Simulation summary

Within r2SCAN+rVV10, trigonal LiTlNpCl6 (lithium thallium neptunium chloride) (P-31c) is found to have a max. phonon frequency of 325 cm-1.